DFT results

Compound, Space group, Case, lab value, Functional, Result
hexagonal CaNi₃Al₂, P6/mmm, P = 4 GPa, -, HSE06, lowest optical phonon at the zone centre (negative if imaginary) -25.68 cm⁻¹
rhombohedral Ge₃C, R3m, -, -, optB86b-vdW, density of states within about 0.2 eV of the Fermi level 0.137 states/eV per atom
rhombohedral strontium titanate, R3̄, +3% biaxial (101̄0) strain at constant perpendicular cell length, "unstrained SrTiO3 (perovskite, Pm-3m): static permittivity 300 (298 K)", r²SCAN, static permittivity 20.1
monoclinic strontium metavanadate, C2/m, -, -, r²SCAN, calculated band gap 2.83 eV